DFT results

1. O_i near the SiO2/4H-SiC interface, polar (0001) and (000-1) faces, 7.2 Å into the 4H-SiC from interface 1, the Si face, (0001), of 4H-SiC against SiO2, bonded to 1 C + 2 Si at charge +2, bonded to 4 Si at charge -2, Fermi level at the VBM of 4H-SiC, against O2 molecules: r²SCAN (remark: one site in one model; its depth differs with its charge; not checked against measurements) formation energy (charge +1) 1.03 eV
2. Zr(CH3)Cl3 on the Al-terminated (110) surface of D0₂₃ ZrAl3: RPBE//rev-vdW-DF2 (remark: the same calculation in rev-vdW-DF2 missed its lab check) formation energy (against Zr(s), CH4(g), HCl(g) and H2(g)) -4.48 eV
3. N adatom on Rh(111) precovered with 3.0 CH2CHCH2 per nm², 1.01 nm² cell: optB88-vdW//rev-vdW-DF2 (remark: the same calculation in rev-vdW-DF2 missed its lab check on clean surfaces) formation energy (against NH3(g) and H2(g)) 0.40 eV, change in adsorption energy from the clean surface (positive if weaker) 0.04 eV
4. CHOH on Cp-precovered Ir(111) (1.9 Cp/nm²), 1.61 nm² cell: r2SCAN+rVV10//rev-vdW-DF2 (remark: the same calculation in rev-vdW-DF2 missed its lab check on clean surfaces; the layer has a lower arrangement that the search missed) formation energy (against CH4(g), H2O(g) and H2(g)) 1.12 eV